Computed values

HSE06 run on YKTe2 [R-3m] finished: computed direct gap Eg^dir = 3.02 eV
r2SCAN+rVV10 run on α-dipotassium tetrabromozincate finished: computed band-gap energy = 4.27 eV
Our DFT code (PBEsol) run on HfO2: monoclinic HfO2 with 1 Al added, and 1 Hf and 2 O removed, in charge state +1, structure 7a45cc finished: energy relative to the starting structure = -0.24 eV
r2SCAN run on GdLi3Si2 [P-3m1] finished: calculated density = 3.60 g/cm3, E_hull (compound itself excluded from the hull) = 140 meV per atom, cohesive energy of the solid = 3.35 eV atom⁻¹, electronic DOS g(EF) = 0.53 per eV per atom
r2SCAN+rVV10 run on BaMgHg2S4 [I222] finished: average volume per atom = 25.9 Å3/atom
HSE06 run on Sc6TeO12 [R-3] finished: computed band-gap energy = 5.41 eV
HSE06 multiphonon capture (equal parabolas, linear coupling) plus radiative capture run on Ca in Al18Ga18N36 finished: log₁₀ of the hole capture coefficient Cp = -6.68 cm³/s
r2SCAN run on Pt2YCa(111) surface [Fm-3m] finished: E_vac − EF = 2.70 eV
r2SCAN run on Cs2Al2O9P2 [P-1] finished: single-particle level of the hole polaron measured from the VBM = 2.65 eV, EST (hole) = 1.16 eV
r2SCAN run on RhLaSr3O6 [R-3c] finished: calculated density = 6.11 g/cm3, E_hull (compound itself excluded from the hull) = -12 meV per atom, cohesive energy of the solid = 5.62 eV atom⁻¹
HSE (33% exact exchange) defect energies in mass action run on GaP incorporating 40% AlP and 10^18.3 beryllium atoms per cm³, grown at 1000 °C with anion share 0.5 under a hydrogen pressure of 10^−1 bar and subsequently heat-treated at 550 °C finished: base-10 logarithm of the hole concentration per cm³ = 18.12, log10 of the compensating charge concentration in cm⁻³ = 15.86
r2SCAN+rVV10 run on Ba5W2O11 [C2/m] finished: formation enthalpy = -2.99 eV atom⁻¹
VASP (PBEsol with hybrid band edges) run on 10^20.04 cm⁻³ Ga-doped germanium grown at a temperature of 850 °C finished: base-10 logarithm of the hole concentration per cm³ = 20.04, acceptor energy level = 0.00817 eV, log10 of the compensating charge concentration in cm⁻³ = 13.19, dopant supersaturation = -0.399 eV
HSE (33% exact exchange) defect energies in mass action run on SnS, doped with 10^20.3 cm⁻³ Ag, grown at 700 °C with anion share 1 (remark: in holes, at the solubility limit) finished: doping limit in cm⁻³ (log10) = 20.26
r2SCAN run on Pd2Y2Sm3Sb [I-42m] (remark: 4f levels left out) finished: computed band-gap energy = 0.00 eV
r2SCAN+rVV10, under hydrostatic pressure run on Mo2V2O11 [P-1] finished: bulk modulus B under hydrostatic conditions = 42 GPa
r2SCAN run on NdNiSn [Pnma] finished: formation enthalpy = -0.65 eV atom⁻¹
r2SCAN run on CuNiCs2As2(031) surface [Pmc21] finished: specific surface energy = 0.35 J/m²
Our DFT code (PBEsol) run on Si: silicon with 3 N added and 1 Si removed, in charge state +1, structure 5424ac finished: energy relative to the starting structure = -0.33 eV
r2SCAN run on RhCaSi3(112) surface [I4mm] finished: specific surface energy = 1.14 J/m²
VASP (PBE, initial state) run on surface of HO–Si(O)(O)–O–Si–CH3 dimers finished: Si 2p XPS shift of the left-hand atom = 1.69 eV, right-atom Si 2p BE shift = 0.37 eV
VASP (RPBE) run on Pd3Ir/Ru/Ir(111) slab strained by +2% and held at 50 °C finished: εd − EF = -2.15 eV, minimum site-exchange energy with the second layer = 0.22 eV, ΔE for CO adsorption = -1.84 eV, M-CO stretch of top-site CO = 486 1/cm, atop CO C-O stretch = 2018 1/cm
HSE06 run on Be2PoTe [Pmc21] finished: computed band-gap energy = 2.39 eV
r2SCAN run on Pd2BaGe2(103) surface [I4/mmm] finished: specific surface energy = 0.63 J/m²